{"formula": "subsurface interstitial N under the Co/Si-terminated CoSi(100) surface", "case": "the most weakly bound atom of an adsorbed layer of 10.3 N atoms/nm² (8 per cell), with the others left on the surface, most stable site 2.15 to 4.3 Å deep", "xc": "rev-vdW-DF2", "remark": "a whole plane shifted sideways, so it may depend on the slab's size; metastable, as a structure with a displaced host atom lies over 1 eV lower", "lowest of the three vibrational frequencies of N (host atoms fixed) [cm-1]": 429, "wavenumber ν̃ of the second highest of three localised nitrogen vibrations in a static lattice [cm-1]": 535, "ν_max(N) (highest of 3 modes, fixed host) [cm-1]": 667}